[r2SCAN+U] Ca1 Mn1 O8 P2 Sr1 (P-1, No. 2): shortest P–O distance = 1.52 Å, shortest Mn–O distance = 2.05 Å, shortest Ca–O distance = 2.29 Å, shortest Sr–O distance = 2.51 Å
[r2SCAN+rVV10] C16H14N2O2S (P-1, No. 2): calculated min. direct gap = 2.91 eV
[r2SCAN] Ni3 Sn4 Th3 (I-43d, No. 220): absorption cross section per particle volume (C_abs/V) for a small sphere immersed in water, 400 to 700 nm = 12 μm²/μm³, absorption cross section per particle volume (C_abs/V) for a small sphere immersed in water, 700 to 1350 nm = 6.1 μm²/μm³
[r2SCAN] Ir3 S8 (R-3, No. 148): cohesive energy with SOC = 4.31 eV atom⁻¹
[r2SCAN] Au1 Cu3 S2 (R-3m, No. 166): valence-band separation Ev1 − Ev2 = 0.00 eV
[r2SCAN+rVV10] Nb3WSe2S6 (Imm2): electronic density of states N(EF) with SO coupling = 0.30 per eV per atom
[r2SCAN+rVV10] SrLaPd (Cmcm): abs(CQ) for La = 41.7 MHz, highest NQR transition frequency for La = 8.93 MHz, main component Vzz of the EFG tensor at Pd = -8.77 ×10²¹ V/m², electric field gradient asymmetry η at the palladium nucleus = 0.72, abs(CQ) for Pd = 140 MHz, highest NQR transition frequency for Pd = 38.8 MHz
[r2SCAN+rVV10] Br6 Li1 Tl2 Y1 (P21/c, No. 14): number of electrons in occupied 6s states per Tl atom = 2.0, Tl 6s-band center vs. VBM (occupied states) = -3.21 eV, number of electrons in occupied 6p states per Tl atom = 0.8, number of electrons in occupied 4d states per Y atom = 1.7, number of electrons in occupied 4p states per Br atom = 5.4, Br 4p-band center vs. VBM (occupied states) = -1.64 eV
[r2SCAN+U] Co1 Hf1 La2 O6 (P21/c, No. 14): elastic constant C11 = 262 GPa, elastic constant C12 = 119 GPa, elastic constant C13 = 120 GPa, elastic constant C22 = 227 GPa, elastic constant C23 = 119 GPa, elastic constant C33 = 226 GPa
[r2SCAN+rVV10] Br4 Pb1 Sn1 (P2/m, No. 10): DOS effective mass m*_DOS (holes) = 2.2 m₀, valence-band effective DOS at 300 K = 8.4e+19 cm⁻³, valence-band separation Ev1 − Ev2 = 0.60 eV
[r2SCAN+rVV10] Ag2 Ba1 Rb1 Te4 (I4mm, No. 107): shortest Ag–Te distance = 2.82 Å, Te–Te nearest-neighbor distance = 3.21 Å, shortest Ba–Te distance = 3.46 Å, shortest Rb–Te distance = 3.61 Å
[r2SCAN] Ba2Au7Ga (P-4m2): average net Bader charge per Ba atom = 1.42 e, average net Bader charge per Au atom = -0.46 e, average net Bader charge per Ga atom = 0.39 e
[r2SCAN] Au2 Sb1 Se1 (Cm, No. 8): elastic constant C44 = 34.3 GPa, elastic constant C55 = 20.3 GPa, elastic constant C66 = 7.1 GPa, elastic constant C15 = -1.0 GPa, elastic constant C25 = 17.3 GPa, elastic constant C35 = 6.6 GPa
[r2SCAN] K1 Mn1 O8 Se2 (P-1, No. 2): hole effective mass along a direction 3° from [1−10] = 1.9 m₀, hole effective mass along a direction 7° from [110] = 42 m₀
[r2SCAN+rVV10] Br5 K1 Zn2 (P21/m, No. 11): E_f = -1.23 eV atom⁻¹
[r2SCAN+rVV10] C17H17ClO4 (P-1, No. 2): electron effective mass for density of states calculations = 6.4 m₀, conduction band effective density of states Nc at 300 K = 4e+20 cm⁻³, energy distance from the lowest conduction band to the next = 0.12 eV, valence-band hole effective mass = 16 m₀, DOS effective mass m*_DOS (holes) = 10 m₀, valence-band effective DOS at 300 K = 8.1e+20 cm⁻³
[r2SCAN+rVV10] Li1 O8 (R-3m, No. 166): absorption cross section per particle volume (C_abs/V) for a small sphere immersed in water, 400 to 700 nm = 8.9 μm²/μm³, absorption cross section per particle volume (C_abs/V) for a small sphere immersed in water, 700 to 1350 nm = 19 μm²/μm³
[r2SCAN] Fe6 Ni1 P4 (P-6m2, No. 187): fractional change in magnetic moment per fractional change in volume = 2.21, bulk modulus = 143 GPa
[r2SCAN] As1 Ba2 P1 Pd6 (R-3m, No. 166): E_f = -0.78 eV atom⁻¹
[r2SCAN] Ag3 Ga5 Sr2 (Ibam, No. 72): Ga–Ga nearest-neighbor distance = 2.60 Å, shortest Ag–Ga distance = 2.61 Å, shortest Sr–Ga distance = 3.35 Å
[r2SCAN] Cs3 Nb5 O14 (P31m, No. 157): average net Bader charge per Cs atom = 0.90 e, average net Bader charge per Nb atom = 2.74 e, average net Bader charge per O atom = -1.17 e
[r2SCAN+rVV10] Ba2PdSe (Cmcm) (remark: metallic, and in good metals electrons carry most of the heat): B/G = 1.83, longitudinal wave velocity = 3.26 km/s, S-wave velocity VS = 1.83 km/s, Debye sound velocity vD = 2.04 km/s, T_Debye = 188 K, amorphous limit of the lattice thermal conductivity = 0.37 W/(m K)
[r2SCAN] Cd2 Na2 O3 (P21/c, No. 14): mean atomic volume = 15.2 A^3/atom
[r2SCAN] Hf2 Sc1 Zr1 (R3m, No. 160): ε2^inter(0.5 eV) = 79, ε2^inter(0.75 eV) = 49, ε2^inter(1 eV) = 37, ε2^inter(1.25 eV) = 33, ε2^inter(1.5 eV) = 24, ε2^inter(2 eV) = 19
[r2SCAN] Bi2 Hf6 Pd1 (P-62m, No. 189): electronic density of states at the Fermi level N(EF) = 0.52 per eV per atom
[r2SCAN] H4 La2 S1 (R-3m, No. 166): E_f = -1.20 eV atom⁻¹
[r2SCAN] Sc2 Si1 Zn1 (P21/m, No. 11): mean atomic volume = 19.0 A^3/atom
[r2SCAN] Ce2 Ga1 Pt1 (Amm2, No. 38): Ce 5d PDOS at EF (states/eV/Ce atom) = 0.70, Ce 4f PDOS at EF (states/eV/Ce atom) = 0.99, Pt 5d PDOS at EF (states/eV/Pt atom) = 0.16, Ga 4s PDOS at EF (states/eV/Ga atom) = 0.018, Ga 4p PDOS at EF (states/eV/Ga atom) = 0.72
[r2SCAN] Zr3Ag2 (I4/mmm): magnetic moment = 0.00 μ_B/atom
[r2SCAN+rVV10] Fr4 O5 Te1 (I4, No. 79): m* of holes parallel to the (001) plane = 31 m₀
[r2SCAN] Ac1 Al3 Ca1 O7 (P21, No. 4): elastic constant C44 = 74.9 GPa, elastic constant C55 = 46.4 GPa, elastic constant C66 = 42.9 GPa, elastic constant C15 = -1.0 GPa, elastic constant C25 = 5.4 GPa, elastic constant C35 = -4.7 GPa
[r2SCAN+U] Er1 F6 V1 (Fm-3m, No. 225): E_f = -3.82 eV atom⁻¹